DFT results

Calculations on the gas-phase silylation NbCp(CO)4 + SiH4 → Nb(SiH3)(CO)4 + CpH with ωB97X-D3(BJ) (remark: an atom bridges the metal and another atom in the product) yield a ΔSr(T = 298 K, P = 1 bar) of 38.6 J/(mol K) and a ΔZPE of reaction of 4.1 kJ/mol.
With ωB97X-D3(BJ), we obtain for the gas-phase protolysis WCl2F4 + HCl → WCl3F3 + HF a ΔSr(T = 298 K, P = 1 bar) of 9.0 J/(mol K) and a ΔZPE of reaction of 3.7 kJ/mol.
With ωB97X-D3(BJ), we obtain for the gas-phase ligand exchange ReF6 + BH3 → ReHF5 + BH2F a ΔSr(T = 298 K, P = 1 bar) of 36.6 J/(mol K) and a ΔZPE of reaction of 7.7 kJ/mol.
Calculations on the gas-phase protolysis SiH3CH3 + H2 → SiH4 + CH4 with ωB97X-D3(BJ) yield a ΔSr(T = 298 K, P = 1 bar) of 5.4 J/(mol K) and a ΔZPE of reaction of 12.6 kJ/mol.
With ωB97X-D3(BJ), we obtain for gas-phase ligand exchange between TaH3Cl2 and AlH3 to form TaH4Cl and AlH2Cl a ΔSr(T = 298 K, P = 1 bar) of 19.7 J/(mol K) and a ΔZPE of reaction of -2.5 kJ/mol.
Calculations on the gas-phase reaction Hf(CH3O)4 + PH3 → Hf(CH3O)3(PH2) + CH3OH with ωB97X-D3(BJ) yield a ΔSr(T = 298 K, P = 1 bar) of 27.5 J/(mol K) and a ΔZPE of reaction of 7.6 kJ/mol.
With ωB97X-D3(BJ), we obtain for the gas-phase reaction W(CH3O)F5 + CH3OH → W(CH3O)2F4 + HF a ΔSr(T = 298 K, P = 1 bar) of -35.6 J/(mol K) and a ΔZPE of reaction of -4.8 kJ/mol.
Calculations on the gas-phase insertion WH2Cp2 + SiHCl → WH(SiH2Cl)Cp2 with ωB97X-D3(BJ) yield a ΔSr(T = 298 K, P = 1 bar) of -176.6 J/(mol K) and a ΔZPE of reaction of 12.3 kJ/mol.
Calculations on the gas-phase reaction Hf(CH3O)(MeCp)2(CH3) + cyclo[OSiH2OSiH2OSiH2] → Hf(OSiH2OSiH2OSiH2CH3)(CH3O)(MeCp)2 (second reactant: a molecular model of a siloxane ring of three Si; surface modeled: silica) with ωB97X-D3(BJ) yield a ΔSr(T = 298 K, P = 1 bar) of -169.1 J/(mol K) and a ΔZPE of reaction of 4.1 kJ/mol.
With ωB97X-D3(BJ), we obtain for the gas-phase reaction Pt(CH3O)Cl(CO)2 + CH3OH → Pt(CH3O)2(CO)2 + HCl a ΔSr(T = 298 K, P = 1 bar) of -25.0 J/(mol K) and a ΔZPE of reaction of -9.9 kJ/mol.
Calculations on the gas-phase abstraction WH2Cp2 + Br → WHCp2 + HBr with ωB97X-D3(BJ) yield a ΔSr(T = 298 K, P = 1 bar) of 33.9 J/(mol K) and a ΔZPE of reaction of -9.9 kJ/mol.
With ωB97X-D3(BJ), we obtain for the gas-phase ligand exchange PtH2(MeCp)(CH3) + BH3 → PtH3(MeCp) + BH2CH3 a ΔSr(T = 298 K, P = 1 bar) of 25.9 J/(mol K) and a ΔZPE of reaction of 1.3 kJ/mol.
With ωB97X-D3(BJ), we obtain for the gas-phase oxidative addition Co(CH2CHCH2)(CO)2 + CH4 → CoH(CH2CHCH2)(CH3)(CO)2 (remark: a species has a lower, rearranged form; the path may end in a higher isomer of the product) a ΔSr(T = 298 K, P = 1 bar) of -144.9 J/(mol K) and a ΔZPE of reaction of 4.0 kJ/mol.
Calculations on the Ga(C2H4)(C2H5)2 + HF abstraction channel of the gas-phase F + Ga(C2H5)3 reaction with ωB97X-D3(BJ) yield a ΔSr(T = 298 K, P = 1 bar) of 12.9 J/(mol K) and a ΔZPE of reaction of -7.2 kJ/mol.
With ωB97X-D3(BJ), we obtain for the gas-phase reaction H2O + SiCl(OSiH3)3 → HCl + Si(OH)(OSiH3)3 (second reactant: a molecular model of a chloride; surface modeled: silica) a ΔSr(T = 298 K, P = 1 bar) of 1.9 J/(mol K).
With ωB97X-D3(BJ), we obtain for the gas-phase oxidative addition of CH3OH to Cu(acac) to form CuH(CH3O)(acac) (acac: acetylacetonate) (remark: a species has a lower, rearranged form) a ΔSr(T = 298 K, P = 1 bar) of -165.7 J/(mol K) and a ΔZPE of reaction of -1.8 kJ/mol.
With ωB97X-D3(BJ), we obtain for the oxidative addition NiCl2(g) + SiH2Cl2(g) → Ni(SiH2Cl)Cl3(g) (remark: a species has a lower, rearranged form; an atom bridges the metal and another atom in the product; a species is a high-lying quintet, not what would really form) a ΔSr(T = 298 K, P = 1 bar) of -120.2 J/(mol K) and a ΔZPE of reaction of -2.8 kJ/mol.
With ωB97X-D3(BJ), we obtain for the gas-phase ligand exchange ReCl5 + AlH(CH3)2 → ReHCl4 + Al(CH3)2Cl a ΔSr(T = 298 K, P = 1 bar) of 18.6 J/(mol K) and a ΔZPE of reaction of 4.9 kJ/mol.
Calculations on the gas-phase protolysis MgCp2 + HCOOH → Mg(HCOO)Cp + CpH with ωB97X-D3(BJ) yield a ΔSr(T = 298 K, P = 1 bar) of 28.2 J/(mol K) and a ΔZPE of reaction of -1.8 kJ/mol.
Calculations on the gas-phase reaction AlH(CH3)2 + PH3 → AlH(CH3)(PH2) + CH4 with ωB97X-D3(BJ) yield a ΔSr(T = 298 K, P = 1 bar) of -7.7 J/(mol K) and a ΔZPE of reaction of 7.7 kJ/mol.
With ωB97X-D3(BJ), we obtain for the gas-phase reaction BBr2F + HF → BBrF2 + HBr a ΔSr(T = 298 K, P = 1 bar) of 1.8 J/(mol K) and a ΔZPE of reaction of -2.8 kJ/mol.
Calculations on the gas-phase reaction Sn(CH3)Cl3 + HCl → SnCl4 + CH4 with ωB97X-D3(BJ) yield a ΔSr(T = 298 K, P = 1 bar) of -22.9 J/(mol K) and a ΔZPE of reaction of 7.4 kJ/mol.
Calculations on gas-phase ligand exchange between SiBr4 and GeH4 to form SiHBr3 and GeH3Br with ωB97X-D3(BJ) yield a ΔSr(T = 298 K, P = 1 bar) of 31.4 J/(mol K) and a ΔZPE of reaction of 5.1 kJ/mol.
With ωB97X-D3(BJ), we obtain for the gas-phase ligand exchange SiHCl3 + Ga(CH3)3 → SiHCl2CH3 + Ga(CH3)2Cl a ΔSr(T = 298 K, P = 1 bar) of 8.5 J/(mol K) and a ΔZPE of reaction of 3.9 kJ/mol.